Calculated properties

A neutral Cu interstitial in SnGe4Si (space group P3m1) (54-atom cell, from the pure elements) was studied in DFT (LDA) (remark: doubtful: it includes the strain energy of another functional's geometry), where its defect formation enthalpy ΔHf equals 1.03 eV.
Within SevenNet-0 (machine-learned potential), Al3As2GaP2 (space group Pm, #6) is found to have a volume per atom of 22.2 A^3/atom.
Within DFT-PBEsol, an atomically thin sheet of MoO3 (molybdic oxide) is found to have an EA of 6.63 eV.
A neutral Ni vacancy in D019 ZrNi3 (space group P63/mmc) (24-atom cell, Ni-rich) was studied in AM05 (remark: doubtful: it includes the strain energy of another functional's geometry), where its defect formation enthalpy ΔHf equals 1.87 eV.
Within DFT-r2SCAN, the (11-20) surface plane of AlInO3 (space group R3c, #161) (film thickness 10.3 Å) is found to have a mean nearest-neighbour (NN) spacing of 1.908 angstrom, a film thickness (nucleus to nucleus) of 9.531 angstrom and a minimum interatomic distance of 1.802 angstrom.
ordered Na0.75Li0.25Cl (space group Pm-3m, #221) was studied in DFT-PBEsol, where its volume per atom equals 20.8 A^3/atom.
Within PET-OMAD-S (machine-learned potential), Pt-site Cu in L11 PdPt (space group R-3m, #166) (1 out of 16) is found to have an energy of substitution of -0.05 eV.
AsBa3P3Pd6Sb2 (space group Cm, #8) was studied in DFT-PBE (remark: doubtful: it includes the strain energy of another functional's geometry), where its formation energy referenced to the P4mm phases of BaPd2PAs and BaPd2PSb equals 5.792 meV atom⁻¹.
Within DFT-r2SCAN, the (11-20) surface of In2NAs (space group P3m1) (7.7 Å film) is found to have an EA of 4.56 eV.
Within GFN1-xTB (tight binding), Nb-site Sb in NbS4W (space group P-6m2, #187) (1 out of 4) is found to have an average DOS within approximately ±0.4 eV of the Fermi level of 0.364 states/eV per atom.
The (11-20) surface plane of CdN2Si (space group R3m, #160) (film thickness 9.4 Å) was studied in DFT-PBE (remark: doubtful: it includes the strain energy of another functional's geometry), where its E_surf equals 0.10 J/m2.
Within DFT-PBEsol, NaSbSn (space group P63mc, #186) is found to have a length of lattice vector a of 4.317 angstrom, a lattice parameter c of 11.51 angstrom, a crystallographic density Dx of 4.708 g/cm³, a mean nearest-neighbour (NN) spacing of 3.011 angstrom and a minimum interatomic distance of 2.889 angstrom.
Within r2SCAN+D3(BJ), AlOCl (aluminum oxide chloride) (space group Pmmn, #59) is found to have a computed bandgap of 6.80 eV.
A sheet of Ga6Te2SSe3 was studied in DFT-HSE06 (remark: doubtful), where its valence band maximum below the vacuum level equals 5.98 eV.
Within r2SCAN+D3(BJ), a neutral Nb-on-S antisite defect (next to 2 Mo and 1 W) in MoNbS8W2 (space group Pmm2, #25) (24-atom cell, chemical potentials of the pure elements) is found to have a defect formation enthalpy ΔHf of 2.91 eV.
Hg2SeTe2Zn (space group Imm2, #44) was studied in Stillinger-Weber (force field), where its compression modulus equals 49 GPa.
Mn-site vanadium in MnRbSb (space group P4/nmm, #129) (1 in every 8, with -1.5% equibiaxial strain parallel to (001) in the ordered crystal's frame) was studied in DFT-PBEsol, where its length of lattice vector a equals 4.497 angstrom, its lattice parameter c equals 8.709 angstrom, its doped-site bond distance d_avg, averaged over the 4 nearest neighbours equals 2.715 angstrom and its relative change in volume per atom equals -0.148 %.
An atomically thin sheet of HfSe2 (hafnium(IV) selenide) was studied in vdW-DF-cx, where its EA equals 5.04 eV.
Within DFT-PBEsol, the (11-20) surface plane of Al2As2GaP (space group P3m1, #156) (film thickness 4.0 Å) is found to have an E_surf of 0.67 J/m2.
A slab cut parallel to the (311) plane of Au (gold) (thickness ~12 Å, Al replacing the outermost Au atoms) was studied in DFT-PBEsol, where its average DOS within approximately ±0.2 eV of the Fermi level equals 0.343 states/eV per atom.
The (001) surface plane of ordered PtGe0.5Si0.5 (space group P21/c, #14) (film thickness 7.3 Å) was studied in DFT-PBEsol, where its mean nearest-neighbour (NN) spacing equals 2.397 angstrom, its film thickness (nucleus to nucleus) equals 5.825 angstrom and its minimum interatomic distance equals 2.343 angstrom.
Within DFT-PBE, a neutral Fe-on-Co antisite defect (next to 4 Co, 4 Fe and 4 Pt) in Co3Fe2Pt3 (space group P-4m2, #115) (32-atom host supercell) is found to have an average DOS within approximately ±0.4 eV of the Fermi level of 0.929 states/eV per atom, a spin polarisation of the electronic states near the Fermi level of -46.39 %, a total spin moment per cell of 49.42 μ_B and a largest on-site spin moment of 2.993 μ_B.
Al-site Sn (next to 9 Al and 3 Ti) in Al10MoTi (space group R-3, #148) (1 out of 40) was studied in DFT-r2SCAN, where its energy of substitution equals 0.92 eV.
Al2CS (space group R3m, #160) was studied in DFT-PBEsol, where its length of lattice vector a equals 3.433 angstrom, its lattice parameter c equals 18.04 angstrom, its crystallographic density Dx equals 2.653 g/cm³, its mean nearest-neighbour (NN) spacing equals 2.034 angstrom and its average distance from S to its 4 nearest neighbors equals 2.373 angstrom.
Within PET-MAD-S 1.6 (machine-learned potential), a neutral Nb-site vacancy in NbSe4W (space group P-6m2, #187) (24-atom cell, chemical potentials of the pure elements) (remark: doubtful: it includes the strain energy of another functional's geometry) is found to have a defect formation enthalpy ΔHf of 4.76 eV.
Within non-SCC DFTB+LJ (tight binding), an atomically thin sheet of rhombohedral molybdenum(IV) sulfide (4 layers thick) is found to have a CBM effective mass of 0.60 m0.
Within DFT-PBEsol, Al4Ga3InO12 (space group R3, #146) is found to have a CBM effective mass of 0.32 m0.
Within vdW-DF2, MnP-type nickel monosilicide (space group Pnma, #62) is found to have an average DOS within approximately ±0.2 eV of the Fermi level of 0.255 states/eV per atom.
Within DFT-PBEsol, GeO8Sn2Zr (space group Pm, #6) is found to have a computed bandgap of 1.40 eV.
A neutral As-site vacancy (next to 1 Al and 3 Ga) in ordered Ga0.5Al0.5As (space group P3m1, #156) (+2.4% biaxial (0001) strain, 32-atom supercell, elemental reference states) was studied in PBEsol+D3 (remark: doubtful: it includes the strain energy of another functional's geometry), where its defect formation enthalpy ΔHf equals 3.47 eV.
Within PBEsol+D3(BJ), LaPb2Zn3 (space group P6/mmm, #191) is found to have a computed bandgap of 0.00 eV.
Pb2Se3Sn (space group P-3m1, #164) was studied in r2SCAN+rVV10, where its ΔHf equals -0.59 eV atom⁻¹.